Crystal & Case & Method & Remark & ¹⁷O quadrupolar coupling constant C_Q [MHz] & EFG asymmetry parameter η \\
\hline
In-Ga-O in the amorphous phase (In:Ga at. ratio 1:5) & O atom (of a hydroxyl; neighbours Ga at 1.84 Å (which has 4 O), Ga at 1.95 Å (4 O); H at 1.002 Å; 1.0 Å from the defect) at an O vacancy holding two H (charge +2; as one H on metal and a hydroxyl; the missing O was bonded to 3 Ga; nearest metals Ga at 1.8 Å, Ga at 2.1 Å, Ga at 2.1 Å, Ga at 3.1 Å and Ga at 3.6 Å) & LAK on r2SCAN geometries & such values missed their lab check; a learned potential made the glass & 7.11 & 0.46 \\